Formula  Symmetry  System  Functional  Calculated band gap Eg [eV]
Ta4NbV3Fe4  P2/m  -  HSE06  0.0
Ga2Se2Te  I41md, tetragonal  ε_biax = +1.5% in the (001) plane, all other strains zero  r²SCANh  2.7